Calculated properties

Crystal	Symmetry	System	Method	Result
KPt2Se3	R-3m, rhombohedral	temperature: 300	Boltzmann equation in PET-MAD, on a structure that the potential relaxed and DFT didn't	share of the lattice thermal conductivity that is tunnelling between modes at 300 K by the Boltzmann equation in a learned potential 4 %; share of the heat-carrying phonons' scattering that is by four-phonon collisions at 300 K by the Boltzmann equation in a learned potential 10 %; free path beyond which half of the heat is carried at 300 K by the Boltzmann equation in a learned potential 35.4 nm
RhTaO4	I4_1md, tetragonal	temperature: 300	Boltzmann equation in PET-MAD, on a structure that the potential relaxed and DFT didn't	share of the lattice thermal conductivity that is tunnelling between modes at 300 K by the Boltzmann equation in a learned potential 2 %; share of the heat-carrying phonons' scattering that is by four-phonon collisions at 300 K by the Boltzmann equation in a learned potential 4 %; free path beyond which half of the heat is carried at 300 K by the Boltzmann equation in a learned potential 70.2 nm
BaB2S4	Cccm, orthorhombic	temperature: 300	Boltzmann equation in PET-MAD, on a structure that the potential relaxed and DFT didn't	share of the lattice thermal conductivity that is tunnelling between modes at 300 K by the Boltzmann equation in a learned potential 2 %; share of the heat-carrying phonons' scattering that is by four-phonon collisions at 300 K by the Boltzmann equation in a learned potential 5 %; free path beyond which half of the heat is carried at 300 K by the Boltzmann equation in a learned potential 23.3 nm
Li2TeO4	C2/m, monoclinic	temperature: 300	Boltzmann equation in PET-OMAD, on a structure that the potential relaxed and DFT didn't	share of the lattice thermal conductivity that is tunnelling between modes at 300 K by the Boltzmann equation in a learned potential 1 %; share of the heat-carrying phonons' scattering that is by four-phonon collisions at 300 K by the Boltzmann equation in a learned potential 7 %; free path beyond which half of the heat is carried at 300 K by the Boltzmann equation in a learned potential 66.3 nm
LuSCl	Pmmn, orthorhombic	temperature: 300	Boltzmann equation in PET-MAD, on a structure that the potential relaxed and DFT didn't	share of the lattice thermal conductivity that is tunnelling between modes at 300 K by the Boltzmann equation in a learned potential 1 %; share of the heat-carrying phonons' scattering that is by four-phonon collisions at 300 K by the Boltzmann equation in a learned potential 15 %; free path beyond which half of the heat is carried at 300 K by the Boltzmann equation in a learned potential 45.2 nm
BaGa2Se2S2	Cccm, orthorhombic	temperature: 300	Boltzmann equation in PET-MAD, on a structure that the potential relaxed and DFT didn't	share of the lattice thermal conductivity that is tunnelling between modes at 300 K by the Boltzmann equation in a learned potential 4 %; share of the heat-carrying phonons' scattering that is by four-phonon collisions at 300 K by the Boltzmann equation in a learned potential 9 %; free path beyond which half of the heat is carried at 300 K by the Boltzmann equation in a learned potential 22.1 nm
HgAs2O6	P-31m, trigonal	temperature: 300	Boltzmann equation in PET-MAD, on a structure that the potential relaxed and DFT didn't	share of the lattice thermal conductivity that is tunnelling between modes at 300 K by the Boltzmann equation in a learned potential 4 %; share of the heat-carrying phonons' scattering that is by four-phonon collisions at 300 K by the Boltzmann equation in a learned potential 6 %; free path beyond which half of the heat is carried at 300 K by the Boltzmann equation in a learned potential 11.2 nm
CuCoO2	P6_3/mmc, hexagonal	temperature: 300	Boltzmann equation in PET-MAD, on a structure that the potential relaxed and DFT didn't	share of the lattice thermal conductivity that is tunnelling between modes at 300 K by the Boltzmann equation in a learned potential 0.0 %; share of the heat-carrying phonons' scattering that is by four-phonon collisions at 300 K by the Boltzmann equation in a learned potential 7 %; free path beyond which half of the heat is carried at 300 K by the Boltzmann equation in a learned potential 152.2 nm
KLaZn4P4	P-3m1, trigonal	temperature: 300	Boltzmann equation in PET-MAD, on a structure that the potential relaxed and DFT didn't	share of the lattice thermal conductivity that is tunnelling between modes at 300 K by the Boltzmann equation in a learned potential 3 %; share of the heat-carrying phonons' scattering that is by four-phonon collisions at 300 K by the Boltzmann equation in a learned potential 16 %; free path beyond which half of the heat is carried at 300 K by the Boltzmann equation in a learned potential 20.0 nm
CrTiO5	P4/n, tetragonal	temperature: 300	Boltzmann equation in PET-MAD, on a structure that the potential relaxed and DFT didn't	share of the lattice thermal conductivity that is tunnelling between modes at 300 K by the Boltzmann equation in a learned potential 8 %; share of the heat-carrying phonons' scattering that is by four-phonon collisions at 300 K by the Boltzmann equation in a learned potential 14 %; free path beyond which half of the heat is carried at 300 K by the Boltzmann equation in a learned potential 10.5 nm
RhNbO4	I4_1md, tetragonal	temperature: 300, grain: 20	Boltzmann equation in PET-MAD, on a structure that the potential relaxed and DFT didn't	share of the lattice thermal conductivity that is tunnelling between modes at 300 K by the Boltzmann equation in a learned potential 6 %; share of the heat-carrying phonons' scattering that is by four-phonon collisions at 300 K by the Boltzmann equation in a learned potential 8 %; free path beyond which half of the heat is carried at 300 K by the Boltzmann equation in a learned potential 34.0 nm; mean lattice thermal conductivity in grains of 20 nm at 300 K by the Boltzmann equation in a learned potential 3.94 W/(m K)
CaI2	C2/c, monoclinic	temperature: 300	Boltzmann equation in PET-MAD, on a structure that the potential relaxed and DFT didn't	share of the lattice thermal conductivity that is tunnelling between modes at 300 K by the Boltzmann equation in a learned potential 14 %; share of the heat-carrying phonons' scattering that is by four-phonon collisions at 300 K by the Boltzmann equation in a learned potential 19 %; free path beyond which half of the heat is carried at 300 K by the Boltzmann equation in a learned potential 14.5 nm
Ir3SbS6	P-31m, trigonal	temperature: 300	Boltzmann equation in PET-MAD, on a structure that the potential relaxed and DFT didn't	share of the lattice thermal conductivity that is tunnelling between modes at 300 K by the Boltzmann equation in a learned potential 14 %; share of the heat-carrying phonons' scattering that is by four-phonon collisions at 300 K by the Boltzmann equation in a learned potential 12 %; free path beyond which half of the heat is carried at 300 K by the Boltzmann equation in a learned potential 7.0 nm